First-principles data

Calculations on a Be substitutional on Al (Be_{Al}) in cubic platinum dialuminide [Fm-3m] with DFT-r2SCAN (remark: not checked against measurements) yield a solution energy (against bulk Be and bulk Al) of 1.29 eV.

With PW6B95-D3(BJ)//ωB97X-D3(BJ), we obtain for the gas-phase formation of GeCl(OCH3)3 and HCl from GeCl2(OCH3)2 and CH3OH by protonolysis a reaction enthalpy at 298 K of 27.0 kJ/mol.

Calculations on ZnI adsorbed on Cu(111) with rev-vdW-DF2 (remark: an adsorbate has partly split; some starts fell apart, so it may be short-lived) yield a shortest bond from adsorbate I to surface Cu of 2.70 Å and a Zn-I bond length within the adsorbate of 3.11 Å.

Calculations on an Ag substitutional on Hf (Ag_{Hf}) in monoclinic hafnium dioxide [P21/c] (charge -2, spin 1/2, about C1 symmetry, nucleus: O with 2 Hf at 1.97 to 2.07 Å and 1 Ag at 2.07 Å, 2.07 Å from the atom with the most spin) with DFT-HSE06 yield an isotropic ¹⁷O hyperfine coupling a of -56.1 MHz, an axial ¹⁷O hyperfine coupling b (A∥ = a + 2b) of -18.1 MHz, a quadrupole coupling eQVzz/h of ¹⁷O of -2.97 MHz, a field-gradient asymmetry η of 0.45, a net spin on the atom (in its Voronoi cell) of 0.107 electrons and a net s spin on the atom (in its PAW sphere) of 0.007 electrons.